AlN, Ti–Be defect pair (Ti_Al–Be_Al), charge +1, spin 1/2, about Cs symmetry, nucleus: Ti with 4 N at 1.91 Å, part of the defect, 5.0 Å from the atom with the most spin
functional: DFT-HSE06
remark: transition-metal guests' couplings missed their lab check
⁴⁷Ti isotropic hyperfine coupling constant: -1.89 MHz
⁴⁷Ti anisotropic hyperfine coupling b (A∥ = a + 2b): -0.14 MHz

tetragonal SrTiO3, Au at the Ti position (Au_Ti), charge -2, spin 1/2, about C1 symmetry, nucleus: Ti with 6 O at 1.82 to 2.07 Å, 3.9 Å from the atom with the most spin
functional: DD-PBE0 on HSE06 geometries
remark: hardly checked against measurements for such a metal; this charge is never the stable one; some of the distortion may be the host's own
⁴⁷Ti isotropic hyperfine coupling constant: -5.39 MHz
⁴⁷Ti anisotropic hyperfine coupling b (A∥ = a + 2b): -1.26 MHz

rutile (TiO2), F–F defect pair (F_O–F_O), charge +1, spin 1/2, about C1 symmetry, nucleus: Ti with 6 O at 2.01 to 2.04 Å, with the most spin
functional: DFT-HSE06
remark: hardly checked against measurements for such a metal; this charge is never the stable one; much of the isotropic part may be the PAW potential's error; the orbital term is left out, and may be large
⁴⁷Ti isotropic hyperfine coupling constant: 29.6 MHz

monoclinic HfO2, O–Ti defect pair (O_i–Ti_Hf), charge +1, spin 1/2, about C1 symmetry, nucleus: Ti with 7 O at 1.88 to 2.28 Å, part of the defect, 2.96 Å from the atom with the most spin
functional: PBEsol on HSE06 geometries
remark: transition-metal guests' couplings missed their lab check
⁴⁷Ti isotropic hyperfine coupling constant: 0.32 MHz
⁴⁷Ti anisotropic hyperfine coupling b (A∥ = a + 2b): 0.08 MHz

monoclinic ZrO2 [P21/c], Ti on Zr's site next to interstitial O, charge +1, spin 1/2, about C1 symmetry, nucleus: Ti with 7 O at 1.87 to 2.35 Å, part of the defect, 2.98 Å from the atom with the most spin
functional: DD-PBE0 on HSE06 geometries
remark: transition-metal guests' couplings missed their lab check
⁴⁷Ti isotropic hyperfine coupling constant: 0.67 MHz
⁴⁷Ti anisotropic hyperfine coupling b (A∥ = a + 2b): 0.10 MHz